[DD-PBE0] Na₂CaGeCl₆ (space group R3, #146), -2.25% equibiaxial strain in (0001), other strain components zero: calculated band gap Eg = 6.23 eV
[DFT-r2SCAN] Ag2CdO4 (space group I41/a): calculated band gap Eg = 1.11 eV
[DFT-HSE06] barium calcium oxide (BaCa₂O₃) (space group Immm, #71): calculated band gap Eg = 4.16 eV
[DFT-HSE06] yttrium scandium indium nitride (YScIn₂N₄) (space group C2/m, #12), biaxial ε∥ = -1.2%, (001) plane: calculated band gap Eg = 3.04 eV
[r2SCAN+rVV10] Nb-Pt compound Nb₄Pt (space group Fmmm, #69): calculated band gap Eg = 0.00 eV
[DFT-HSE06] yttrium aluminum silicide (YAlSi) (space group P6̄2m, #189): calculated band gap Eg = 0.00 eV
[DFT (LDA)] calcium platinum indium nitride (Ca₂PtInN) (space group P4/mmm, #123): calculated band gap Eg = 0.00 eV
[DFT (LDA)] InAl3P2SbAs (space group Amm2): calculated band gap Eg = 0.00 eV